First-principles data

Task: estimate the PBE+SOC result for zinc-blende beryllium telluride.
Answer: orientationally averaged effective hole mass (harmonic average) 0.259 mₑ

Q: What does r²SCAN+rVV10 give for InGaP₂ (space group P3m1)?
A: The orientationally averaged effective hole mass (harmonic average) is 0.248 mₑ.